GW (G0W0@PBE) gives ordered Hf0.5Zr0.5O2 (#65) a calculated smallest valence-to-conduction band gap at the same k-point of 5.167 eV.
DFT-PBEsol gives HgPtMg2 (#194) a volume per atom of 19.4 Å³/atom.
HSE06@PBE gives a 2D slab of GaTe (+1% in-plane biaxial strain) a calculated smallest valence-to-conduction band gap at the same k-point of 2.264 eV.
DFT-PBE gives AlInS3 (#12) an average electron effective mass of 0.14 mₑ.